DFT results

- Ni2Co8Pt (space group C2/m): MACE-MPA-0 (machine-learned potential) θD from elastic constants 484.5 K
- Mo3 V1(110) surface (space group Fm-3m, no. 225), 8.7 Å thick layer: hybrid DFT (HSE06) (remark: doubtful) electronic DOS in a window of about ±0.2 eV centered on the Fermi energy 0.557 states/eV per atom
- Co1 Pt1 W2 (space group I4/mmm, no. 139): MACE-MPA-0 (machine-learned potential) lowest optical phonon frequency at Γ (imaginary shown as negative) 110.5 cm-1
- TaNbSn (space group I4mm), (100) surface, 8.8 Å film: HISS+SOC calculated energy band gap 0.00 eV
- MoMnGaC (space group P63mc), neutral Mo vacancy, 32-atom cell, from the pure elements: MS-PBEl (remark: doubtful: it includes the strain energy of another functional's geometry) defect formation energy 1.91 eV
- Ba3 Nb2 O9 Ti1 (space group P-3m1, no. 164), neutral Vac_{Nb}, 30 atoms/cell: hybrid DFT (HSE06) electronic DOS in a window of about ±0.4 eV centered on the Fermi energy 0.364 states/eV per atom
- Ru1 Si3 Sr1(100) surface (space group I4mm, no. 107), 6.3 Å thick layer: MGGAC electronic DOS in a window of about ±0.2 eV centered on the Fermi energy 0.415 states/eV per atom
- ordered Sc2Sn0.5Ge0.5O2 (space group Cmmm, no. 65): MACE-MPA-0 (machine-learned potential) (remark: doubtful: the cell and its end members may not have kept one structure) Sc2SnO2–Sc2GeO2 mixing energy (I4/mmm endmembers as reference) 2.346 meV/atom
- La3Co3Sb (space group P63/m): DFT (r2SCAN) calculated energy band gap 0.00 eV
- Ag4 Pd3 Pt1 Rh4 (space group Cm, no. 8): DFT-PBEsol volume 14.9 A^3/atom
- BaV3O8 (space group P21/m), Cl substituting for O (site 6 of 6), 3.12% Cl: hybrid DFT (HSE06) calculated widest band gap in the vicinity of the Fermi level 2.458 eV, calculated energy gap between occupied and unoccupied states 2.458 eV, total spin moment ms of the cell 5 Bohr magnetons, max. atomic spin moment ms 0.774 Bohr magnetons
- Au1 Bi2 Ca1 (space group I4/mmm, no. 139): DFT-PBEsol single-crystal elastic constant C33 67.88 GPa, single-crystal elastic constant C44 11.37 GPa, Hill-averaged Poisson ratio 0.389, speed of sound (longitudinal, polycrystalline) 2.654 km/s, isotropic aggregate VS 1.133 km/s, θD from elastic constants 128.9 K
- Co1 P1 Te1(010) surface (space group P21/c, no. 14), 5.8 Å thick layer: DFT (r2SCAN) surface energy per unit area 1.02 J/m²
- Ag5 Bi1 Mg4 (space group P4/mmm, no. 123): hybrid DFT (HSE06) (remark: doubtful: it includes the strain energy of another functional's geometry) formation energy from the elements -0.16 eV atom⁻¹
- PtGaAl4 (space group I41/amd), (110) surface, 8.4 Å film: r2SCAN+SOC work function 4.58 eV
- ZnCdSn2Sb4 (space group I-4): DFT-PBEsol formation energy from the elements 0.00 eV atom⁻¹